Simulation summary

| Formula | Space group | Case | Theory | Remark | Defect formation energy [eV] |
|---|---|---|---|---|---|
| TaTe2H | R3m, no. 160 | neutral tellurium monovacancy (VTe) (site 1 of 2), 28-atom host supercell, chemical potentials taken from the elemental phases | rVV10 | - | 1.85 |
| Ga3Al5P7As | R3m | neutral Ga vacancy (site 2 of 3), 48-atom cell, from the pure elements | r²SCAN+D4 | doubtful: it includes the strain energy of another functional's geometry | 5.20 |
| In5GaP2Sb4 | Cm, no. 8 | neutral interstitial copper atom (Cu_i), 24-atom host supercell, chemical potentials taken from the elemental phases | SevenNet-0 (machine-learned potential) | - | 0.72 |
| MgZn6O7 | R3m, no. 160 | neutral zinc monovacancy (VZn) (site 3 of 6), 42-atom host supercell, chemical potentials taken from the elemental phases | MACE-MPA-0+D3(BJ) (machine-learned potential) | - | 4.88 |
| iron(III) phosphate (FePO4) | P-1, no. 2 | neutral interstitial lithium atom (Li_i), 36-atom host supercell, chemical potentials taken from the elemental phases | r²SCAN+rVV10 | doubtful: it includes the strain energy of another functional's geometry | -2.64 |
| V4Cr | R-3m, no. 166 | neutral vanadium monovacancy (v_V) (14-fold site), 35-atom simulation cell, V-rich chemical potentials | HSE | doubtful: it includes the strain energy of another functional's geometry | 3.63 |
| ordered Ta0.125Nb0.875As0.375P0.625 | C2, no. 5 | neutral phosphorus monovacancy (VP) (site 1 of 3), 32-atom host supercell, chemical potentials taken from the elemental phases | PET-OMAD-S+D3(BJ) (machine-learned potential) | - | 4.89 |
| ordered Ta0.5Nb0.5C | P-1, no. 2 | neutral carbon monovacancy (VC) (site 2 of 5), 32-atom host supercell, chemical potentials taken from the elemental phases | GGA-PBEsol | - | 0.32 |
| Ta2VRu5 | Pbam | neutral V vacancy, 32-atom cell, from the pure elements | HSE | doubtful: it includes the strain energy of another functional's geometry | 4.50 |
| NbCo4Ag | F-43m | neutral Nb-on-Co antisite, 24-atom cell, from the pure elements | r²SCAN | - | 0.90 |
| Ru4IrNiAl6 | P4mm, no. 99 | neutral ruthenium monovacancy (VRu) (site 4 of 4), 48-atom host supercell, chemical potentials taken from the elemental phases | GGA-PBEsol | - | 1.40 |
| anti-ThCr2Si2-type La2BiO2 | - | neutral oxygen monovacancy (VO), 25-atom host supercell, chemical potentials taken from the elemental phases | GGA-PBEsol | - | 5.86 |
| TiFe2Ir | F-43m, no. 216 | neutral titanium monovacancy (VTi), 32-atom host supercell, chemical potentials taken from the elemental phases | r²SCAN | doubtful: it includes the strain energy of another functional's geometry | 3.18 |
| LiNbIrAl | F-43m, no. 216 | neutral lithium-on-iridium antisite defect (LiIr), 32-atom host supercell, chemical potentials taken from the elemental phases | optB88-vdW | doubtful: it includes the strain energy of another functional's geometry | 4.89 |
| Pt4Ni3Ga | C2/m | neutral Ni vacancy (next to 4 Ni and 8 Pt), 32-atom cell, from the pure elements | PET-OMat-S (machine-learned potential) | - | 0.98 |
| RaPtBiO6 | P312, no. 149 | neutral interstitial platinum (Pt_i), 27-atom host supercell, chemical potentials taken from the elemental phases | r²SCAN+rVV10 | - | 2.37 |
| UOs2Si2 | C2/m, no. 12 | neutral osmium monovacancy (VOs), 30-atom host supercell, chemical potentials taken from the elemental phases | r²SCAN | doubtful: it includes the strain energy of another functional's geometry | 2.22 |
| Sn3Ge11Si2 | P3m1 | neutral Sn-on-Ge antisite (site 3 of 11), 48-atom cell, from the pure elements | GGA-PBEsol | - | 0.08 |
| Ba2UCoS6 | Fm-3m, no. 225 | neutral uranium monovacancy (VU), 40-atom host supercell, chemical potentials taken from the elemental phases | PET-OMat-S (machine-learned potential) | - | 6.92 |
| Ga2Al2NP3 | R3m, no. 160 | neutral phosphorus monovacancy (VP) (next to 1 Al and 3 Ga), 32-atom host supercell, chemical potentials taken from the elemental phases | r²SCAN+D4 | - | 3.42 |
| Cd4SnS3Te2 | Cm, no. 8 | neutral cadmium monovacancy (VCd) (site 2 of 4), 30-atom host supercell, chemical potentials taken from the elemental phases | GGA-PBEsol | - | 0.95 |
| SrBi2O6 | P63/mcm, no. 193 | neutral oxygen monovacancy (VO), 36-atom host supercell, chemical potentials taken from the elemental phases | MACE-MPA-0 (machine-learned potential) | - | 1.49 |
| RuPd5GeSi2 | Amm2, no. 38 | neutral germanium-on-palladium antisite defect (GePd) (site 3 of 3), 36-atom host supercell, chemical potentials taken from the elemental phases | SCAN | doubtful: it includes the strain energy of another functional's geometry | 0.35 |
| Sn6Ge3Si | Cm | neutral Sn vacancy (site 2 of 6), 30-atom cell, from the pure elements | BLYP | doubtful: it includes the strain energy of another functional's geometry | -0.23 |